First-principles data

According to a search for surface states (r2SCAN+rVV10), tetragonal lanthanum copper oxytelluride (LaCuOTe) [P4/nmm] (face: (0 0 1)) has a calculated combined extension of occupied and unoccupied surface states into the gap of 0.50 eV, a calculated in-gap extent of occupied surface states above the bulk VBM of 0.00 eV and a calculated energy depth to which empty surface states extend into the bandgap of 0.50 eV.